First-principles data

ZrCp(NMe2)3 adsorbed on amorphous SiO2 with 4.1 OH per nm², coverage 0.69 per nm², intact by ωB97M-V//r²SCAN+rVV10 (remark: the same calculation in r2SCAN+rVV10 missed its lab check; one small patch, and a learned potential made the glass; the surface is metastable, as it has a lower form; at best metastable, as a reacted form is lower in r2SCAN+rVV10) -> adsorption energy (negative if bound) -1.31 eV